Computed values

Cd₂MnS₃ (P6₃mc), +3% biaxial strain in the (11-20) plane, other dimensions held by PET-OMat-S (machine-learned potential) (remark: not the ground state; without LO-TO splitting) → highest zone-center phonon 285 cm⁻¹
Mg₃GeN₃ (R3̄) by HSE → electron effective mass 1.01 electron masses
Sr₄SSe₃ (R3̄m) by GGA-PBEsol → calculated band gap 2.05 eV
CsRbCd₂P₂ (P4mm), -1.6% biaxial strain in the (001) plane by PBEsol0+SOC (remark: without LO-TO splitting) → highest zone-center phonon 269 cm⁻¹
NaLiCuPS₄ (I4̄), +1.6% biaxial strain in the (001) plane, other dimensions held by r2SCAN+D3(BJ) → static dielectric constant 8.8
Sr₂MnSnO₆ (I4/m), +1.2% biaxial strain in the (001) plane by DD-r2SCANH → largest spin moment on one atom 2.881 μB
CrAu4 (C2/m) by HISS → magnetic moment 0.00 μB per atom
InFeB₂O₆ (R3̄) by PET-OMat-S (machine-learned potential) (remark: not the ground state) → lowest optical phonon at the zone centre (negative if imaginary) 170.5 cm⁻¹
TeS₂ (R3̄m), -3% biaxial strain in the (0001) plane, other dimensions held by LDA → calculated smallest direct gap 0.617 eV
Zr4MoAl3 (I4/mmm) by SCAN (remark: doubtful: it includes the strain energy of another functional's geometry) → formation energy -0.38 eV per atom
In₃GaSe₄ (R3m), -1.5% biaxial strain in the (0001) plane by r2SCAN+D3(BJ)-ATM → energy relative to the unstrained cell 3.781 meV/atom, mean in-plane stress, positive in tension -1.454 GPa
TiCu₃S₄ (P4̄3m) by WC (remark: doubtful: the average over energy may be far from the value at the Fermi level itself, and can even change the other way) → density of states within about 0.2 eV of the Fermi level 1.000 states/eV per atom